Calculated properties

Within hybrid DFT (HSE06), V_O with 2 added H near the a-HfO$_{2}$/a-In$_{2}$O$_{3}$ interface (6.5 Å into the amorphous In2O3 from interface 1) (remark: one site in one model; a lower structure may be missing; the passivant doesn't stay bonded at the defect; a nearby site is lower; a lower state of another sort isn't counted; includes a wider rearrangement of the stack; an unsure charge correction; not checked against measurements) is found to have a binding energy of 2 H atoms relative to separate interstitials 4.9 Å into amorphous In$_{2}$O$_{3}$ (positive if bound), Fermi level at the amorphous In$_{2}$O$_{3}$ valence-band edge of 0.14 eV, an E$_{b}$ (positive = bound) vs. 2 isolated interstitial H atoms 4.9 Å into a-In$_{2}$O$_{3}$, E$_{F}$ at midgap of a-In$_{2}$O$_{3}$ of 0.14 eV and an E$_{bind}$ (>0 if bound) with respect to 2 separate H_i at 4.9 Å inside a-In$_{2}$O$_{3}$, E$_{F}$ at the a-In$_{2}$O$_{3}$ conduction-band minimum of 0.14 eV.